DFT (PBEsol) predicts that Ta at the (114)[1-10] Σ9 STGB of bcc Mo (1.19 at/nm² of solute) (remark: the same calculation in r2SCAN missed its lab check) has an impurity segregation energy at its preferred segregation site, relative to its preferred site in bulk molybdenum (negative if bound) of -0.41 eV.